When the surface reaction CH3CH2C(O)CHCHCHCH(ads) + O(ads) → CH3CH2C(O)CHCHCHC(ads) + OH(ads) on Ru(0001) is calculated with harmonic transition-state theory on optB88-vdW//rev-vdW-DF2 (remark: the same calculation in rev-vdW-DF2 missed its lab check on barriers), the log10 k_fwd (s⁻¹ per site, unit coverages) at 200 °C is -2.1, the log10 k_fwd (s⁻¹ per site, unit coverages) at 300 °C is 0.6, the log10 k_fwd (s⁻¹ per site, unit coverages) at 400 °C is 2.5 and the base-10 logarithm of the per-site reverse rate constant in s⁻¹ at 300 °C and unit coverages is 3.9. When the elementary step 1,3-cyclohexadiene* → cyclo[CH2CHCHCHCHCH]* + H* over Mo(110) (chd: 1,3-cyclohexadiene) is calculated with harmonic transition-state theory on RPBE//rev-vdW-DF2, the log10 of the forward rate constant in s⁻¹ at 200 °C is 11.2, the log10 of the forward rate constant in s⁻¹ at 300 °C is 11.5, the log10 of the forward rate constant in s⁻¹ at 400 °C is 11.8, the base-10 logarithm of the per-site reverse rate constant in s⁻¹ at 300 °C and unit coverages is 5.9 and the log10 of the probability of reaction per surface impingement from the gas at 300 °C is 0.0.